Simulation summary

We ran r²SCAN on BaCo2In3 [Cmcm] and found that its minimum Co–In interatomic distance is 2.64 angstrom and its minimum Ba–In interatomic distance is 3.56 angstrom.
When La2PdPtZn4 [Amm2] is calculated with r²SCAN, the minimum Pd–Zn interatomic distance is 2.67 angstrom, the minimum Pt–Zn interatomic distance is 2.68 angstrom, the minimum La–Pd interatomic distance is 2.82 angstrom and the minimum La–Pt interatomic distance is 2.84 angstrom.